Simulation summary

DFT-PBEsol gives the (011) surface plane of calcium cadmium niobium oxide CaCdNb₂O₇ (Ima2) (remark: may be polar) a surface formation energy of 1.01 J/m2.